[WC] Ti6Nb3Ni2Pd (space group Cmmm) (remark: doubtful: it includes the strain energy of another functional's geometry): energy of mixing from Ti2NbPd and Ti2NbNi in the P4/mmm structure = 6.907 meV/atom